Computed values

ScTiCuGa (P4mm)
functional: PBEsol
bulk modulus: 110 GPa

Ti$_2$Cr (Cmcm, #63)
functional: TPSS
density of states within about 0.2 eV of the Fermi level: 1.378 states/eV per atom

Li$_2$PtS$_2$ (Cmc2$_1$, #36)
functional: GW (G0W0 from HSE06)
computed smallest direct gap: 3.105 eV

RbY2InS4 (P-6m2)
functional: PBEsol
lowest optical phonon at the zone centre (negative if imaginary): 42.72 cm⁻¹
mean electronic relative permittivity: 6.559
long-wavelength refractive index (mean over directions): 2.561
birefringence (extraordinary less ordinary index): -0.163

ordered Ga$_2$Se$_{2.5}$S$_{0.5}$ (Cm, #8)
functional: HSE06
computed band gap: 1.62 eV

rubidium aluminum molybdate (RbAlMo$_2$O$_8$) (P$\bar{3}$m1, #164)
functional: PBEsol
remark: without LO-TO splitting
top optical phonon: 997 cm-1

Cd3ZnSeTe3 (R3m)
functional: SevenNet-0 (machine-learned potential)
energy of formation: -0.51 eV/atom

RbY$_2$TlS$_4$ (P$\bar{6}$m2, #187)
functional: r2SCAN
hole mass (harmonic mean over directions): 1.025 m_e